Computed values

When the reaction Ir(C2H4)2(Cp)* + H* → Ir(C2H4)2* + CpH* on Ir(111) is calculated with harmonic transition-state theory on optB88-vdW//rev-vdW-DF2 (remark: the same calculation in rev-vdW-DF2 missed its lab check on barriers; the path may rise further; only an estimate, as no saddle converged), the log10 of the forward rate constant in s⁻¹ (200 °C, per site at unit coverages) is 0.4, the log10 of the forward rate constant in s⁻¹ (300 °C, per site at unit coverages) is 2.6, the log10 of the forward rate constant in s⁻¹ (400 °C, per site at unit coverages) is 4.2 and the log10 of the backward rate constant in s⁻¹ (300 °C, per site at unit coverages) is -16.6.
When the reaction MoCp(CO)2(NO)* → Mo(cyclo[CCHCHCHCH])(CO)2(NO)* + H* on Mo(110) precovered with 4.6 H per nm² (slab cell with a surface area of 1.75 nm²) is calculated with harmonic transition-state theory on optB88-vdW//rev-vdW-DF2 (remark: the same calculation in rev-vdW-DF2 missed its lab check on clean surfaces' barriers; the barrier may be too high, as the path starts above the reactants' lowest state; may be too fast, as any rise to the separated fragments isn't counted), the log10 of the forward rate constant in s⁻¹ (200 °C) is -1.0, the log10 of the forward rate constant in s⁻¹ (300 °C) is 1.6, the log10 of the forward rate constant in s⁻¹ (400 °C) is 3.5 and the log10 of the reaction probability per collision from the gas (300 °C, if the layer doesn't block it) is 0.0.
We ran harmonic transition-state theory on RPBE//rev-vdW-DF2 on the dissociation of adsorbed CCHC(C)CH(C)O into adsorbed CCHC(C)CHC and O on Ru(10-11) and found that its log10 of the forward rate constant in s⁻¹ (200 °C) is 10.7, its log10 of the forward rate constant in s⁻¹ (300 °C) is 11.2, its log10 of the forward rate constant in s⁻¹ (400 °C) is 11.5 and its log10 of the backward rate constant in s⁻¹ (300 °C, per site at unit coverages) is -4.2.
When CCCCC* → CCC* + C2* on Si-terminated NbSi2(10-12) is calculated with harmonic transition-state theory on r2SCAN+rVV10//rev-vdW-DF2 (remark: the same calculation in rev-vdW-DF2 missed its lab check on barriers; the surface itself rearranges), the log10 of the forward rate constant in s⁻¹ (200 °C) is 1.9, the log10 of the forward rate constant in s⁻¹ (300 °C) is 3.9, the log10 of the forward rate constant in s⁻¹ (400 °C) is 5.3 and the log10 of the backward rate constant in s⁻¹ (300 °C, per site at unit coverages) is -0.6.
We ran harmonic transition-state theory on optB88-vdW//rev-vdW-DF2 on the reaction OSiO* → SiO* + O* on Si-terminated tetragonal MoSi2(112) (remark: the same calculation in rev-vdW-DF2 missed its lab check on barriers; the surface itself rearranges) and found that its log10 of the forward rate constant in s⁻¹ (200 °C) is 2.5, its log10 of the forward rate constant in s⁻¹ (300 °C) is 4.4, its log10 of the forward rate constant in s⁻¹ (400 °C) is 5.7 and its log10 of the backward rate constant in s⁻¹ (300 °C, per site at unit coverages) is 9.5.
We ran harmonic transition-state theory on rev-vdW-DF2 on Ta(NH)Br5* dissociation into TaBr5* + NH* on the nitrogen-terminated (10-11) surface of ε-TaN (remark: this method missed its lab check on barriers; only an estimate, as no saddle converged; a reactant or product has no intact minimum; further bonds break past the saddle) and found that its log10 of the forward rate constant in s⁻¹ (200 °C) is 6.3, its log10 of the forward rate constant in s⁻¹ (300 °C) is 7.4 and its log10 of the forward rate constant in s⁻¹ (400 °C) is 8.1.
We ran harmonic transition-state theory on RPBE//rev-vdW-DF2 on the reaction CH3C(CH2)N* → CH3CN* + CH2* on Si-terminated CoSi2(111) and found that its log10 of the forward rate constant in s⁻¹ (200 °C) is -4.5, its log10 of the forward rate constant in s⁻¹ (300 °C) is -1.4, its log10 of the forward rate constant in s⁻¹ (400 °C) is 0.7 and its log10 of the backward rate constant in s⁻¹ (300 °C, per site at unit coverages) is 4.9.
We ran harmonic transition-state theory on rev-vdW-DF2 on the reaction RhCp(CO)2* → RhCp(CO)* + CO* on Rh(111) precovered with 5.1 O per nm² (1.57 nm² cell) (remark: this method missed its lab check on clean surfaces' barriers; the saddle has no imaginary mode on a rigid slab; may be too fast, as any rise to the separated fragments isn't counted) and found that its log10 of the forward rate constant in s⁻¹ (200 °C) is 11.9, its log10 of the forward rate constant in s⁻¹ (300 °C) is 12.0, its log10 of the forward rate constant in s⁻¹ (400 °C) is 12.1 and its log10 of the reaction probability per collision from the gas (300 °C, if the layer doesn't block it) is 0.0.
We ran harmonic transition-state theory on RPBE//rev-vdW-DF2 on the reaction Al(CH3)(Cp)* → Al(CH3)* + (Cp)* on Al/Co-terminated CoAl(110) (remark: may include the slab's own magnetism) and found that its log10 of the forward rate constant in s⁻¹ (200 °C) is 9.3, its log10 of the forward rate constant in s⁻¹ (300 °C) is 10.0, its log10 of the forward rate constant in s⁻¹ (400 °C) is 10.6 and its log10 of the backward rate constant in s⁻¹ (300 °C, per site at unit coverages) is 9.0.
When AlH(CH3)2Cl* → AlH(CH3)Cl* + CH3* on Al-terminated RuAl(100) is calculated with harmonic transition-state theory on rev-vdW-DF2 (remark: this method missed its lab check on barriers; a lower path, on which other bonds change too, may exist), the log10 of the forward rate constant in s⁻¹ (200 °C) is -0.2, the log10 of the forward rate constant in s⁻¹ (300 °C) is 2.4, the log10 of the forward rate constant in s⁻¹ (400 °C) is 4.2 and the log10 of the backward rate constant in s⁻¹ (300 °C, per site at unit coverages) is 1.1.